Computed values

With PBE+U, we obtain for TlNiHfF$_{7}$ (Cmcm) a theoretical band gap on the k-point mesh, which may exceed the true gap (0 if below 0.1 eV) of 4.56 eV.
With GGA-PBE, we obtain for V$_{4}$MoAs$_{3}$ (I4/mcm) a theoretical band gap on the k-point mesh, which may exceed the true gap (0 if below 0.1 eV) of 0.00 eV.
Calculations on Zn$_{2}$Cr$_{3}$FeO$_{8}$ (C2/m) with PBE+U yield a theoretical band gap on the k-point mesh, which may exceed the true gap (0 if below 0.1 eV) of 2.38 eV.
Calculations on Na$_{2}$Mn$_{2}$Si$_{2}$O$_{7}$ (Ama2) with r²SCAN yield a theoretical band gap on the k-point mesh, which may exceed the true gap (0 if below 0.1 eV) of 2.68 eV.
Calculations on Cr$_{3}$BTeO$_{9}$ (P6$_{3}$) with PBE+U yield a theoretical band gap on the k-point mesh, which may exceed the true gap (0 if below 0.1 eV) of 2.13 eV.
With PBE+U, we obtain for Eu5Mn2Si6 (R-3m) a theoretical band gap on the k-point mesh, which may exceed the true gap (0 if below 0.1 eV) of 0.00 eV.
With GGA-PBE, we obtain for Ta3Cr8Al (P3m1) a theoretical band gap on the k-point mesh, which may exceed the true gap (0 if below 0.1 eV) of 0.00 eV.
Calculations on Pd$_{2}$MnO$_{4}$ (I4$_{1}$/amd) with r²SCAN yield a theoretical band gap on the k-point mesh, which may exceed the true gap (0 if below 0.1 eV) of 0.00 eV.
With GGA-PBE, we obtain for Na$_{3}$VP$_{2}$ (Ibam) a theoretical band gap on the k-point mesh, which may exceed the true gap (0 if below 0.1 eV) of 0.00 eV.
Calculations on RbMnV2O7 (P2/c) with r²SCAN yield a theoretical band gap on the k-point mesh, which may exceed the true gap (0 if below 0.1 eV) of 0.41 eV.
Calculations on V$_{4}$Mn$_{3}$AgO$_{12}$ (C2/m) with r²SCAN yield a theoretical band gap on the k-point mesh, which may exceed the true gap (0 if below 0.1 eV) of 0.00 eV.
With PBE+U, we obtain for SrHoMn$_{2}$O$_{6}$ (Pmn2$_{1}$) (remark: 4f levels left out) a theoretical band gap on the k-point mesh, which may exceed the true gap (0 if below 0.1 eV) of 0.00 eV.
Calculations on Li3AgCr2O6 (C2/m) with r²SCAN yield a theoretical band gap on the k-point mesh, which may exceed the true gap (0 if below 0.1 eV) of 0.00 eV.
Calculations on TmDy$_{2}$Ni$_{4}$Si$_{4}$ (Immm) with GGA-PBE (remark: 4f levels left out) yield a theoretical band gap on the k-point mesh, which may exceed the true gap (0 if below 0.1 eV) of 0.00 eV.
With PBE+U, we obtain for BaMnFeO$_{4}$ (Cmc2$_{1}$) a theoretical band gap on the k-point mesh, which may exceed the true gap (0 if below 0.1 eV) of 1.03 eV.
With PBE+U, we obtain for K3VGe2O7 (P63/mmc) a theoretical band gap on the k-point mesh, which may exceed the true gap (0 if below 0.1 eV) of 1.83 eV.